DFT results

With LAK, we obtain for NbO5Ta (Pm) (P = 12 GPa) a theoretical bandgap energy of 3.3 eV.
With GGA-PBEsol, we obtain for NiCo2Se4 (Fd-3m) (-3% biaxial strain in the (001) plane, other dimensions held) a theoretical bandgap energy of 0.0 eV.
Experimentally, unstrained HfSiO4 (amorphous) has a band gap of 6.0 eV. Calculations on HfSiO4 (P-6m2) (+2% biaxial strain in the (10-10) plane, other dimensions held) with HSEsol yield a theoretical bandgap energy of 6.3 eV.
Calculations on Ag3IrN (Pm-3m) with LDA yield a theoretical bandgap energy of 0.0 eV.